DFT results

At the r2SCAN + one-dimensional multiphonon theory with HSE06 coupling level, an interstitial H atom in α-quartz germanium dioxide in No. 152 (net spin 0 μB at charge +1 and 1 μB at charge 0) (remark: one charge is never the lowest (negative U); such values missed their lab check badly, and real capture can be far faster) shows a direct multiphonon capture cross-section at 300 K (hole capture at charge 0) of 1.3e-22 cm².